First-principles data

| Crystal | System | Functional | Remark | E(adsorbed products) − E(separated reactants) [eV] |
|---|---|---|---|---|
| clean (0001) facet of Ru | reaction Hf(OtBu)4 → Hf(OtBu)3* + OtBu* (Hf(OtBu)4 = tetrakis(tert-butoxo)hafnium) at a full inhibitor layer of (dimethylamino)trimethylsilane (bound by SiMe3(NMe2) → SiC5H14N* + ½ H2; 1.9 per nm²), less one molecule per cell,, 1.57 nm² cell | optB88-vdW//r²SCAN+rVV10 | not checked against measurements | -0.32 |